DFT results

| Compound | Symmetry | Functional | Computed VBM–CBM gap [eV] |
|---|---|---|---|
| Li3CrV2Se6 | C2/m, no. 12 | HSE06 hybrid DFT | 0.8 |
| CaVSi4O10 | P4/ncc, no. 130 | HSE06 hybrid DFT | 3.3 |
| BaLuHO2 | P3_221, no. 154 | r2SCAN meta-GGA | 4.3 |
| LiIr(SO4)2 | C2/m, no. 12 | HSE06 hybrid DFT | 3.6 |